{"compound": "Mn₂CoNi", "space_group": "Fm-3m", "system": "at 6 GPa", "method": "LDA", "magnetic moment [Bohr magnetons per atom]": 1.9}
{"compound": "TiSi2", "space_group": "Fm-3m", "method": "r2SCAN", "remark": "doubtful: it includes the strain energy of another functional's geometry", "total energy with respect to the Fddd structure [meV atom⁻¹]": 688.2}